Calculated properties

Formula & Symmetry & Functional & Result \\
\hline
Au3Ag7 & C2/m & EAM (force field) & shear modulus (Hill average) 34.22 GPa; Young's modulus (Hill average) 93.53 GPa; Poisson's ratio (Hill average) 0.366; longitudinal speed of sound in a polycrystal 3.495 km/s; transverse speed of sound in a polycrystal 1.604 km/s; elastic Debye temperature 210.1 K \\
TiRu2Si & Fm-3m & SevenNet-l3i5 (machine-learned potential) & shear modulus (Hill average) 54.91 GPa; Young's modulus (Hill average) 154.1 GPa; elastic constant C11 331.0 GPa; elastic constant C12 233.1 GPa; elastic constant C44 59.30 GPa; Poisson's ratio (Hill average) 0.403 \\
SiSbTe3 & R-3 & rVV10 & shear modulus (Hill average) 13.90 GPa; Young's modulus (Hill average) 35.55 GPa; elastic constant C11 61.20 GPa; elastic constant C12 20.02 GPa; elastic constant C13 15.85 GPa \\
ZrSnS4 & C2/c & PET-OMat-S+D3(BJ) (machine-learned potential) & shear modulus (Hill average) 22.93 GPa; Young's modulus (Hill average) 57.72 GPa; Poisson's ratio (Hill average) 0.259 \\
TaMo5 & P-3m1 & PET-MAD-S 1.6 (machine-learned potential) & shear modulus (Hill average) 92.50 GPa; Young's modulus (Hill average) 236.1 GPa; elastic constant C11 296.9 GPa; elastic constant C12 113.3 GPa; elastic constant C13 117.7 GPa; elastic constant C33 292.4 GPa \\
TaMoFe4 & P-3m1 & EAM (force field) & shear modulus (Hill average) 87.94 GPa; Young's modulus (Hill average) 232.3 GPa; elastic constant C11 345.5 GPa; elastic constant C12 155.5 GPa; elastic constant C13 151.2 GPa; elastic constant C33 340.1 GPa \\
Mg2Ge3O8 & C2/m & MACE-MPA-0+D3(BJ) (machine-learned potential) & shear modulus (Hill average) 53.15 GPa; Young's modulus (Hill average) 141.8 GPa; Poisson's ratio (Hill average) 0.334; longitudinal speed of sound in a polycrystal 6.663 km/s; transverse speed of sound in a polycrystal 3.328 km/s; elastic Debye temperature 507.6 K \\
La3Y2LuO9 & P3m1 & MACE-MPA-0+D3(BJ) (machine-learned potential) & shear modulus (Hill average) 30.53 GPa; Young's modulus (Hill average) 82.84 GPa; elastic constant C11 126.2 GPa; elastic constant C12 86.86 GPa; elastic constant C13 45.60 GPa; elastic constant C33 281.0 GPa \\
MoW4Al & C2/m & SevenNet-0 (machine-learned potential) & shear modulus (Hill average) 33.64 GPa; Young's modulus (Hill average) 96.97 GPa; highest zone-centre vibration of the computed cell 299.3 cm⁻¹; energy of mixing from Mo5Al and W5Al in the C2/m structure -10.15 meV/atom; Poisson's ratio (Hill average) 0.441; longitudinal speed of sound in a polycrystal 4.635 km/s \\
Al4AsSb3 & P3m1 & DFT-PBEsol & shear modulus (Hill average) 29.75 GPa; Young's modulus (Hill average) 76.00 GPa; elastic constant C11 100.1 GPa; elastic constant C12 38.64 GPa; elastic constant C13 29.14 GPa \\
BaIr2GaSn & P4/nmm & MACE-MPA-0 (machine-learned potential) & shear modulus (Hill average) 28.48 GPa; Young's modulus (Hill average) 77.44 GPa; elastic constant C11 131.4 GPa; elastic constant C12 57.96 GPa; elastic constant C13 83.06 GPa; elastic constant C33 118.3 GPa \\
Ti6RhCu & I4/mmm & PET-MAD-S 1.6 (machine-learned potential) & shear modulus (Hill average) 48.82 GPa; Young's modulus (Hill average) 128.9 GPa; elastic constant C11 180.4 GPa; elastic constant C12 89.44 GPa; elastic constant C13 104.0 GPa; elastic constant C33 129.8 GPa \\
Sn2Te5 & C2/m & DFT-PBEsol & shear modulus (Hill average) 10.70 GPa; Young's modulus (Hill average) 26.76 GPa; Poisson's ratio (Hill average) 0.251; longitudinal speed of sound in a polycrystal 2.264 km/s; transverse speed of sound in a polycrystal 1.305 km/s; elastic Debye temperature 134.4 K \\
ordered In0.4Ga0.6P0.8As0.2 & Imm2 & MACE-MPA-0 (machine-learned potential) & shear modulus (Hill average) 35.66 GPa; Young's modulus (Hill average) 91.81 GPa; Poisson's ratio (Hill average) 0.287; Vickers hardness (empirical estimate) 5.384 GPa; longitudinal speed of sound in a polycrystal 5.172 km/s; transverse speed of sound in a polycrystal 2.825 km/s \\
In2SnBr2I2 & C2/m & PET-OMat-S (machine-learned potential) & shear modulus (Hill average) 4.22 GPa; Young's modulus (Hill average) 11.28 GPa; Poisson's ratio (Hill average) 0.335; longitudinal speed of sound in a polycrystal 1.933 km/s; transverse speed of sound in a polycrystal 0.962 km/s; elastic Debye temperature 94.27 K \\
SrMgCu2Ga2 & P-3m1 & PET-MAD-S 1.6 (machine-learned potential) & shear modulus (Hill average) 37.85 GPa; Young's modulus (Hill average) 94.64 GPa; elastic constant C11 139.4 GPa; elastic constant C12 44.77 GPa; elastic constant C13 25.42 GPa; elastic constant C33 107.3 GPa \\